rev-vdW-DF2 run on dissociation of adsorbed BI3 into adsorbed BI2 and I on B-precovered Mo(110) (23.2 B atoms per nm²), in-plane cell area 1.12 nm² (remark: this method missed its lab check on clean surfaces' barriers) finished: transition-state energy relative to the separately adsorbed products = 0.72 eV, apparent activation barrier, referenced to the gas-phase reactant = -1.68 eV
optB88-vdW//rev-vdW-DF2 run on the reaction HCOOH* → CHOH* + O* on Ru(0001) precovered with 5.9 CO per nm², 1.02 nm² cell (remark: the same calculation in rev-vdW-DF2 missed its lab check on clean surfaces' barriers; an adsorbed state may be short-lived) finished: transition-state energy relative to the separately adsorbed products = 1.35 eV